Compound, Space group, System, Theory, Remark, ΔE_f [eV]
CaPbHf2O6, Imm2, "neutral calcium on the lead site, supercell size: 40 atoms, reference: pure elements", DFT (r2SCAN), -, -4.36
Ge7Si2C3, Cm, "neutral C vacancy (site 2 of 3), 36-atom cell, from the pure elements", DFT (r2SCAN), -, 1.03
Ti3NbCo8, Cm, "neutral cobalt vacancy (site 1 of 4), supercell size: 36 atoms, reference: pure elements", r2SCAN+rVV10, -, 1.72
Y6PAs5, C2/m, "neutral arsenic vacancy (site 2 of 3), supercell size: 36 atoms, reference: pure elements", r2SCAN+D3(BJ)-ATM, -, 3.79
ScAgSe2, P-421m, "neutral Ag vacancy, 32-atom cell, from the pure elements", hybrid DFT (HSE06), doubtful: it includes the strain energy of another functional's geometry, 0.87
CdZn5O6, C222, "neutral zinc vacancy (site 2 of 3), supercell size: 24 atoms, reference: pure elements", DFT-PBEsol, -, 5.43
YbCd2Sb2, P-3m1, "neutral interstitial helium atom, supercell size: 30 atoms, reference: pure elements", hybrid DFT (HSE06), doubtful: it includes the strain energy of another functional's geometry, 0.44
GaAlP2, P2_1/m, "neutral phosphorus on the gallium site, supercell size: 32 atoms, reference: pure elements", PET-OMat-S (machine-learned potential), -, 1.50
AuAgIn, I4mm, "neutral silver vacancy, supercell size: 27 atoms, reference: pure elements", PET-OMAD-S (machine-learned potential), -, 0.24
Nb11W5, Pm-3m, "neutral niobium vacancy (next to 3 Nb and 5 W), W-rich case, periodic cell with 32 atoms", DFT-PBEsol, -, 3.97
La9ScSn2, P4/mmm, "neutral lanthanum vacancy (site 3 of 4), supercell size: 24 atoms, reference: pure elements", DFT-PBEsol, -, 1.38
ZrMo3S5Te3, P3m1, "neutral tellurium on the sulfur site (site 2 of 5), supercell size: 36 atoms, reference: pure elements", DFT (r2SCAN), doubtful: it includes the strain energy of another functional's geometry, 0.82
Ag4CuIn, Cm, "neutral In vacancy (12-fold site), 36-atom cell, from the pure elements", r2SCAN+D3(BJ)-ATM, -, 0.60
L12 Ni3Sn, -, "neutral tin on the nickel site, Sn-rich case, periodic cell with 32 atoms", PET-OMat-S (machine-learned potential), -, 1.27
Ni2AgAl3, P3m1, "neutral aluminum vacancy (site 2 of 3), supercell size: 24 atoms, reference: pure elements", DFT (r2SCAN), -, 1.88
Ni8CuSn2Sb, Cm, "neutral antimony on the copper site, supercell size: 48 atoms, reference: pure elements", DFT (r2SCAN), -, 1.52